Computed values

| compound | symmetry | theory | remark | result | expt. |
|---|---|---|---|---|---|
| β-molybdenum disilicide | P6₂22 | r²SCAN | - | theoretical min. direct gap 0.70 eV | - |
| C3 Ca2 Li2 O9 | R32 | r²SCAN | - | theoretical min. direct gap 5.80 eV | - |
| LiMn2CuAs2 | Ibam | HSE06 | - | theoretical min. direct gap 1.10 eV | - |
| rubidium azide (RbN₃) | P4/mmm | HSE06 | - | theoretical min. direct gap 5.04 eV | - |
| As2 Be1 Si1 | P-4m2 | HSE06 | - | theoretical min. direct gap 1.60 eV | - |
| Cd2 K3 Sb3 Zn1 | P-62m | HSE06 | - | theoretical min. direct gap 0.78 eV | - |
| Na4 O5 W1 | P-1 | HSE06 | - | theoretical min. direct gap 5.14 eV; theoretical band gap with SOC 5.06 eV; mass density 4.91 g/cc; formation energy ΔE_cp relative to the most competing phases -119 meV/atom | - |
| Hg1 Mn1 P2 Sr1 | P2₁/m | r²SCAN | - | theoretical min. direct gap 0.44 eV; theoretical band gap with SOC 0.46 eV | - |
| GeF3 | P21 | PBE0 | - | theoretical min. direct gap 6.30 eV; mass density 3.32 g/cc | - |
| Ho3TaO7 | C2221 | HSE06 | 4f levels left out | theoretical min. direct gap 5.35 eV | - |
| B1 rubidium bromide | - | HSE06 | - | theoretical min. direct gap 5.53 eV | band gap 7.2 eV (rock salt, mostly low-temperature values) |
| PbPd(CO3)2 | P-1 | HSE06 | - | theoretical min. direct gap 3.76 eV | - |